Computed values

| Crystal | Space group | Case | Functional | Remark | Result | measured |
|---|---|---|---|---|---|---|
| Cs2SnBr4I2 | I4/mmm | - | r²SCAN | - | lattice parameter a 8.083 Å; c-axis length 11.05 Å; density 4.406 g cm⁻³; average nearest-neighbour interatomic distance 2.988 Å; average distance between each Br atom and its closest neighbour 2.646 Å | - |
| FePd2Cu | P4/mmm | - | optPBE-vdW | - | minimum optical phonon frequency ω_min at the Γ point (imaginary modes negative) 100.1 cm^-1 | - |
| VTl3Se2S2 | No. 42 | - | PBEsol | - | average volume per atom 26.9 Å³ per atom | - |
| Cu3Ni | No. 123 | - | r²SCAN | - | density 9.296 g cm⁻³; average nearest-neighbour interatomic distance 2.488 Å; lattice parameter a 2.510 Å; c-axis length 7.068 Å; shortest Ni–X distance (X any atom) 2.481 Å | - |
| ZnSr2Ba | No. 99 | - | PBEsol | - | ΔE_f -0.08 eV per atom | - |
| MoTa3Si2 | No. 42 | - | r²SCAN+SOC | - | density of states N(E) averaged over approximately E_F ± 0.2 eV 0.700 states/eV per atom | - |
| Al3PAs2 | No. 119 | at 1 GPa | PBEsol | - | minimum optical phonon frequency ω_min at the Γ point (imaginary modes negative) 86.76 cm^-1; isotropic average of the lattice thermal conductivity tensor at room temperature 44.84 W/(m·K); phonon thermal conductivity perpendicular to the c-axis at room temperature 48.55 W/(m·K); isotropic average of the lattice thermal conductivity tensor at room temperature in the absence of isotopic disorder 44.84 W/(m·K) | - |
| GaInTiY | No. 216 | on the lattice of YScInGa | PBEsol+SOC | - | magnetization M 0.32 Bohr magnetons per atom | - |
| K2PF5 | No. 107 | - | SevenNet-l3i5 (machine-learned potential) | - | minimum optical phonon frequency ω_min at the Γ point (imaginary modes negative) 52.19 cm^-1 | - |
| Ga5P4Bi | No. 160 | - | MS0 | - | density of states N(E) averaged over approximately E_F ± 0.2 eV 0.086 states/eV per atom | - |
| Cu2CaO3 | No. 65 | - | LDA | - | density of states N(E) averaged over approximately E_F ± 0.2 eV 0.331 states/eV per atom | - |
| Li3La2Ca | No. 123 | - | HISS | - | density of states N(E) averaged over approximately E_F ± 0.2 eV 0.941 states/eV per atom | - |
| L21 Co2MnSi | - | +1% biaxial strain in the (001) plane | PBEsol+SOC | - | magnetization M 1.25 Bohr magnetons per atom | unstrained Co2MnSi (L2_1 Heusler, Fm-3m): saturation moment per atom 1.23 μB |
| Sr2GeO4 | Ama2 | -1% biaxial strain in the (010) plane | r²SCAN | - | low-frequency dielectric constant 12.0 | - |
| Sc2ZnIn | P4/mmm | +2.25% shear strain between [100] and [001] | HSE06 | - | computed electronic band gap 0.00 eV | - |
| Na2GeSeTe | No. 11 | - | r²SCAN | doubtful | hole effective mass m_h* harmonically averaged over directions 0.345 mₑ | - |